Zr$_2$ScMg (space group P4mm, #99) by HSE06 → calculated band-gap energy 0.00 eV
Al$_2$MgSe$_4$ (space group I-42m, #121), -1.5% (001) biaxial strain by LDA → frequency of the lowest Γ-point optical mode (negative values denote imaginary frequencies) 83.38 cm-1, mean electronic dielectric constant ε$_∞$ 5.890, isotropically averaged refractive index n(λ → ∞) 2.427, linear birefringence (e-ray index minus o-ray index) -0.078
BiCa$_4$Au$_4$Sb$_3$ (space group P-43m, #215) by HSE06 → calculated band-gap energy 0.00 eV
CdLiAgO$_2$ (space group C2/m, #12) by MACE-MPA-0+D3(BJ) (machine-learned potential) → heat of formation -1.01 eV per atom